Calculated properties

Crystal; Case; Theory; Remark; Result
amorphous Ga-Zn-O with Ga:Zn = 5:1; "Ga atom (bonded to 4 O; to 5 O without the defect; 3.74 Å from the defect) at an O vacancy holding one H (charge +1; as H on metal; the missing O was bonded to 3 Ga; nearest metals Ga at 1.8 Å, Ga at 2.3 Å, Ga at 3.1 Å, Zn at 3.1 Å and Ga at 3.5 Å)"; LAK on r2SCAN geometries; "such values missed their lab check; a learned potential made the glass"; ⁷¹Ga quadrupolar coupling constant C_Q 23.0 MHz
amorphous indium gallium zinc oxide with an atomic ratio of In:Ga:Zn = 1:4:1; "Ga atom (bonded to 6 O; 3.74 Å from the defect) at an O vacancy (charge +2; the missing O was bonded to 1 In, 2 Ga and 1 Zn; nearest metals In at 2.4 Å, Ga at 2.5 Å, Zn at 2.7 Å, Ga at 2.8 Å and Zn at 3.2 Å)"; HSE06 on r2SCAN geometries; "such values missed their lab check; a learned potential made the glass; includes a lasting rearrangement of the glass"; ⁷¹Ga quadrupolar coupling constant C_Q -17.4 MHz
amorphous Ga-Zn-O with Ga:Zn = 2:1; "Ga atom (neighbours O at 1.80, 1.81 and 1.86 Å; H at 1.61 Å; nearest metal Ga at 3.04 Å; 1.61 Å from the defect) at an O vacancy holding one H (charge +1; as H on metal; the missing O was bonded to 3 Ga; nearest metals Ga at 1.7 Å, Ga at 2.1 Å, Ga at 3.0 Å, Ga at 3.0 Å and Zn at 3.1 Å)"; HSE06 on r2SCAN geometries; "such values missed their lab check; a learned potential made the glass; the sign means little, as η is near 1"; "⁷¹Ga quadrupolar coupling constant C_Q 12.4 MHz; asymmetry parameter of the nuclear quadrupole interaction 0.95"
amorphous indium gallium zinc oxide with an atomic ratio of In:Ga:Zn = 2:3:1; "Ga atom (bonded to 4 O; 3.89 Å from the defect) at interstitial H (charge +1; as a hydroxyl; nearest metals Zn at 2.5 Å, Ga at 2.6 Å, In at 2.6 Å, In at 2.7 Å and In at 2.7 Å)"; HSE06 on r2SCAN geometries; "such values missed their lab check; a learned potential made the glass; the sign means little, as η is near 1"; ⁷¹Ga quadrupolar coupling constant C_Q 18.5 MHz
amorphous Ga-Zn-O with Ga:Zn = 1:5; Ga atom (bonded to 4 O at 1.84 to 1.89 Å), melt-quench model no. 4, without defects; LAK on r2SCAN geometries; "such values missed their lab check; a learned potential made the glass"; ⁷¹Ga quadrupolar coupling constant C_Q 11.1 MHz
amorphous In-Ga-O with In:Ga = 2:1; "Ga atom (neighbours O at 1.82, 1.86, 1.86 and 1.90 Å; nearest metal Ga at 2.90 Å; 3.57 Å from the defect) at interstitial H (charge +1; as a hydroxyl; nearest metals In at 2.5 Å, Ga at 2.6 Å, In at 2.6 Å, Ga at 2.8 Å and In at 2.8 Å)"; HSE06 on r2SCAN geometries; "such values missed their lab check; a learned potential made the glass"; "⁷¹Ga quadrupolar coupling constant C_Q 17.4 MHz; asymmetry parameter of the nuclear quadrupole interaction 0.86"
amorphous In-Ga-O with In:Ga = 1:2; "Ga atom (bonded to 4 O; 3.87 Å from the defect) at an O vacancy (charge 0; the missing O was bonded to 3 In and 1 Ga; nearest metals Ga at 1.8 Å, In at 2.0 Å, In at 2.0 Å, In at 2.8 Å and In at 3.6 Å)"; LAK on r2SCAN geometries; "such values missed their lab check; a learned potential made the glass"; ⁷¹Ga quadrupolar coupling constant C_Q -14.9 MHz
a-InGaZnO₄ (cooling rate 270 K/ps); "Ga atom (bonded to 4 O; to 5 O without the defect; 2.31 Å from the defect) at an O vacancy with one H 3.0 Å away (charge -1; as H on metal; the missing O was bonded to 1 In, 1 Ga and 1 Zn; the metals nearest to the vacant site are Zn at 1.6 Å, In at 2.0 Å, Ga at 2.5 Å, Zn at 3.1 Å and Zn at 3.5 Å)"; LAK on r2SCAN geometries; "such values missed their lab check; a learned potential made the glass; it may ionize in a larger cell; metals trap two of the electrons, and in HSE06 such forms are almost never as stable as charge +1; includes a lasting rearrangement of the glass"; ⁷¹Ga quadrupolar coupling constant C_Q 25.9 MHz
amorphous indium gallium zinc oxide with an atomic ratio of In:Ga:Zn = 1:3:6; "Ga atom (bonded to 4 O; 3.00 Å from the defect) at an O vacancy (charge +2; the missing O was bonded to 1 Ga and 2 Zn; nearest metals Zn at 2.3 Å, Zn at 2.4 Å, Ga at 2.5 Å, Zn at 2.9 Å and Ga at 3.0 Å)"; r2SCAN; "such values missed their lab check; a learned potential made the glass"; "⁷¹Ga quadrupolar coupling constant C_Q -14.7 MHz; asymmetry parameter of the nuclear quadrupole interaction 0.84"
amorphous-phase Ga₂O₃; "Ga atom (bonded to 5 O; 2.88 Å from the defect) at interstitial H (charge -1; as a hydroxyl; nearest metals Ga at 2.5 Å, Ga at 2.5 Å, Ga at 2.7 Å, Ga at 2.9 Å and Ga at 3.1 Å)"; HSE06 on r2SCAN geometries; "such values missed their lab check; a learned potential made the glass; metals trap two of the electrons"; ⁷¹Ga quadrupolar coupling constant C_Q -22.0 MHz
amorphous Ga-Zn-O with Ga:Zn = 1:1; "Ga atom (bonded to 4 O; 2.90 Å from the defect) at an O vacancy holding one H (charge +1; as H on metal; the missing O was bonded to 1 Ga and 2 Zn; nearest metals Zn at 1.7 Å, Zn at 2.0 Å, Ga at 2.9 Å, Ga at 3.0 Å and Ga at 3.4 Å)"; HSE06 on r2SCAN geometries; "such values missed their lab check; a learned potential made the glass"; ⁷¹Ga quadrupolar coupling constant C_Q 34.8 MHz
amorphous In-Ga oxide (In:Ga = 1:5); Ga atom (bonded to 4 O at 1.79 to 1.91 Å) (the lower in coupling of 2 such), defect-free, quenched sample 3; LAK on r2SCAN geometries; "such values missed their lab check; a learned potential made the glass"; ⁷¹Ga quadrupolar coupling constant C_Q -14.3 MHz
amorphous indium gallium zinc oxide with an atomic ratio of In:Ga:Zn = 3:2:1; "Ga atom (bonded to 4 O; to 5 O without the defect; 2.31 Å from the defect) at an O vacancy holding one H (charge -1; as H on metal; the missing O was bonded to 2 In and 2 Ga; nearest metals Ga at 1.6 Å, Ga at 1.7 Å, In at 2.5 Å, In at 2.9 Å and In at 3.5 Å)"; r2SCAN; "such values missed their lab check; a learned potential made the glass; metals trap two of the electrons, and in HSE06 such forms are almost never as stable as charge +1; includes a lasting rearrangement of the glass"; "⁷¹Ga quadrupolar coupling constant C_Q 22.7 MHz; asymmetry parameter of the nuclear quadrupole interaction 0.18"
amorphous In-Ga-O with In:Ga = 1:1; "Ga atom (bonded to 4 O and 1 H; to 5 O without the defect; 1.92 Å from the defect) at an O vacancy holding two H (charge 0; as two H on metals; the missing O was bonded to 2 In and 2 Ga; nearest metals Ga at 2.2 Å, Ga at 2.2 Å, In at 2.3 Å, In at 2.8 Å and In at 3.4 Å)"; HSE06 on r2SCAN geometries; "such values missed their lab check; a learned potential made the glass"; ⁷¹Ga quadrupolar coupling constant C_Q 17.8 MHz
amorphous In-Ga-Zn oxide (In:Ga:Zn = 2:1:3); "Ga atom (bonded to 4 O; to 5 O without the defect; 2.61 Å from the defect) at interstitial H (charge -1; as a hydroxyl; nearest metals Zn at 2.4 Å, Ga at 2.5 Å, Ga at 2.5 Å, Ga at 2.6 Å and Zn at 3.3 Å)"; LAK on r2SCAN geometries; "such values missed their lab check; a learned potential made the glass; metals trap two of the electrons, and in HSE06 such forms are almost never as stable as charge +1; includes a lasting rearrangement of the glass"; ⁷¹Ga quadrupolar coupling constant C_Q -11.4 MHz
amorphous Ga-Zn-O with Ga:Zn = 1:2; "Ga atom (bonded to 4 O; 3.39 Å from the defect) at interstitial H (charge -1; as H on metal; nearest metals Zn at 1.7 Å, Ga at 1.8 Å, Ga at 2.7 Å, Zn at 2.8 Å and Zn at 3.0 Å)"; HSE06 on r2SCAN geometries; "such values missed their lab check; a learned potential made the glass; usually not the lowest form at this charge; includes a lasting rearrangement of the glass"; ⁷¹Ga quadrupolar coupling constant C_Q -13.6 MHz